DFT results

bare C54-TiSi2(001), surface Ti atom (bonded to 8 Si, and to Cl of the adsorbate; 0.1 Å above the adsorbate-free surface's top heavy atom; one of 3 alike) beside intact adsorbed BCl3, coverage 0.64 per nm²
functional: r²SCAN ΔSCF on r²SCAN+rVV10 geometries
remark: its lab check passed, but had no case like this; the thin slab distorts; the surface is metastable, as it has a lower form
core-level Ti 2p3/2 binding-energy shift (relative to the substrate's own line): 0.67 eV
initial-state part of the Ti 2p3/2 shift (relative to the substrate's own line): 1.03 eV
final-state (screening) part of the Ti 2p3/2 shift (relative to the substrate's own line): -0.36 eV

pristine TiN (100) facet, surface Ti atom (bonded to 5 N, and to C of the adsorbate; 0.1 Å below the adsorbate-free surface's top heavy atom) beside intact adsorbed AlMe2Cl, θ = 0.86 nm⁻²
functional: r²SCAN ΔSCF on r²SCAN+rVV10 geometries
remark: its lab check passed, but had no case like this
core-level Ti 2p3/2 binding-energy shift (relative to the substrate's own line): 0.05 eV
initial-state part of the Ti 2p3/2 shift (relative to the substrate's own line): 0.14 eV
final-state (screening) part of the Ti 2p3/2 shift (relative to the substrate's own line): -0.09 eV